Crystal	Space group	Case	Functional	Remark	Result
beta-silicon nitride	P6_3/m, #176	N on the Si site, charge -2, spin 1/2, about C1 symmetry, nucleus: N with 2 N at 1.42 to 1.43 Å, part of the defect and with the most spin	r2SCAN on HSE06 geometries	in a test radical the isotropic part was over 25% off the all-electron value	isotropic hyperfine parameter A_iso of ¹⁴N 57.9 MHz; nitrogen-14 anisotropic hyperfine parameter (A∥ − a)/2 39.7 MHz
wurtzite gallium nitride	P6_3mc, #186	complex formed by F in an interstitial position and F in an interstitial position, charge -1, spin 1/2, about Cs symmetry, nucleus: N with 3 Ga at 1.90 to 1.96 Å, with the most spin	PBEsol on HSE06 geometries	-	isotropic hyperfine parameter A_iso of ¹⁴N 24.5 MHz; nitrogen-14 anisotropic hyperfine parameter (A∥ − a)/2 35.4 MHz; ¹⁴N NQCC 3.29 MHz; net unpaired spin inside the atomic Voronoi polyhedron 0.719 electrons